First-principles data

## Cs2InCrBr6 [Fm-3m]
r²SCAN results
cell volume per atom: 34.8 Å³/atom